{"formula": "YPtAs", "sg": "P63/mmc, hexagonal", "case": "spin-paired calculation", "xc": "r2SCAN meta-GGA", "crystal density [g/cm3]": 9.84, "cohesive energy [eV atom⁻¹]": 5.60, "DOS at EF [per eV per atom]": 0.23}